First-principles data

Calculations on (111)-oriented silicon with 66.7% H and 33.3% Cl surface coverage at +0.5% strain with DFT (PBEsol) (remark: counted from the hydrogen-terminated face) yield a surface stress increment of 0.0576 N/m.